compound & symmetry & system & method & calculated band-gap energy [eV] \\
\hline
Mg₃BN₃ (magnesium boronitride) & #123 & +2% biaxial strain in the (001) plane, other dimensions held & TASK & 1.5 \\
K₃ScH₂F₄ & #12 & - & HSE06 & 5.4 \\